First-principles data

formula; system; theory; force pulling the SiF3 back (at 14.8 fs) [eV/Å]; force pulling the SiF3 back (at 29.8 fs) [eV/Å]; force pulling the SiF3 back (at 46.3 fs) [eV/Å]; force pulling the SiF3 back (at 65.8 fs) [eV/Å]; force pulling the SiF3 back (at 91.3 fs) [eV/Å]; force pulling the SiF3 back (at 125.8 fs) [eV/Å]
Si(110), with one H on each top Si atom, then modified (added HF: 4.8 per nm²); recoil ejection of SiF3 from the surface, kick along the outward normal to the group SiF3 as a whole, which has 1 Si-Si bond to the surface and whose Si lies 1.43 Å below the highest atom, 1.25 nm² cell at 0 K, one trajectory after a recoil of 5.905 eV; r2SCAN molecular dynamics; 1.77; 2.06; 2.13; 1.97; 1.69; 1.62